Calculated properties

When a ferroelectric Pca2_1 Hf₀.₅Zr₀.₅O₂(001) film sandwiched between Mo(110) electrodes under short-circuit conditions (8 cation planes thick, ordered alloy, bcc Mo strained to fit the film, abrupt single-domain model, polarization counted from cubic fluorite, with Sc in place of all the outermost cations and 1/2 O removed for each outermost cation at its top interface, polarized away from the top interface, planes counted from the interface that the polarization points away from) is calculated with r2SCAN+rVV10 (remark: not checked against measurements), the DOS at the Fermi level in cation layer 7 is 0.0081 per eV per cation and the DOS at the Fermi level in cation layer 8 is 0.18 per eV per cation.
We ran r2SCAN+rVV10 on a shorted capacitor of polar (Pca21) Hf0.5Zr0.5O2 (001) between W(110) electrodes (8 cation planes thick, ordered alloy, bcc W strained to fit the film, single domain, polarization counted from cubic fluorite, with Ge in place of all the outermost cations at its top interface, polarized away from the top interface, planes counted from the interface that the polarization points away from) (remark: not checked against measurements; an interface reacted) and found that its DOS at the Fermi level in cation layer 7 is 0.0090 per eV per cation and its DOS at the Fermi level in cation layer 8 is 0.21 per eV per cation.
When a capacitor at V = 0 (film: wurtzite AlN (0001), both electrodes: IrO₂ (101) with O termination) (8 cation planes thick, rutile IrO2 strained to fit the film, single domain, polarized from bottom to top, with one N vacancy in the outermost layer at the top interface, one per 50 Å², neutral cell, planes counted from the interface that the polarization points away from) is calculated with r2SCAN+rVV10 (remark: not checked against measurements; an electrode reconstructed), the DOS at the Fermi level in cation layer 7 is 0.0064 per eV per cation and the DOS at the Fermi level in cation layer 8 is 0.017 per eV per cation.
We ran r2SCAN+rVV10 on a short-circuited IrAl(110)/Hf₀.₅Zr₀.₅O₂(001)/IrAl(110) capacitor with a ferroelectric Pca2_1 film (8 cation planes thick, ordered alloy, CsCl-type IrAl strained to fit the film, abrupt single-domain model, polarization counted from cubic fluorite, polarized from bottom to top, with one O moved from the film's outermost layer into the electrode at the top interface, one per 79 Å², neutral cell, planes counted from the interface that the polarization points away from) (remark: not checked against measurements; an electrode reconstructed; the defect may be spread over several sites) and found that its DOS at the Fermi level in cation layer 7 is 0.0051 per eV per cation and its DOS at the Fermi level in cation layer 8 is 0.090 per eV per cation.